First-principles data

Within HSE06 + transition-state theory with r²SCAN prefactors, H_i in a-In-Ga-O (In:Ga = 3:1) (180-atom cell, configuration 1) (remark: a learned potential made the glass; the activation energy is too high, to judge by measurements) is found to have a log₁₀(D₀ / cm² s⁻¹) for charge state +1, 100–400 °C of -1.2.
Within HSE06 + transition-state theory with r²SCAN prefactors, hydrogen interstitial defect in amorphous In-Ga-Zn oxide of metal composition In:Ga:Zn = 3:1:1 (168-atom cell, configuration 6) (remark: a learned potential made the glass; the activation energy is too high, to judge by measurements) is found to have a log₁₀(D₀ / cm² s⁻¹) for charge state +1, 100–400 °C of -2.3.